DFT results

Calculations on KY$_{2}$NbO$_{6}$ (space group C2/m, monoclinic) with r²SCAN shifted to the HSE06 gap yield a refractive index n for 589 nm light polarised normal to (001) of 1.97, an index of refraction for a-polarized light (589 nm) of 1.98 and a refractive index along the b axis at 589 nm of 1.99.